First-principles data

We ran B1WC on tetragonal Ba2Se3Sr2Te (I4/mmm) (at p = 6 GPa) and found that its calculated E_g is 2.3 eV.